We ran HSE06 on an O vacancy with added H near the interface of amorphous ZrO2 on amorphous SiO2 (0.3 Å into the amorphous ZrO2 from interface 1) (remark: one site in one model; the passivant doesn't stay bonded at the defect; this method missed its lab check) and found that its isotropic Zr-91 hyperfine coupling of the atom with the most spin (charge state +2) is 0.7 MHz.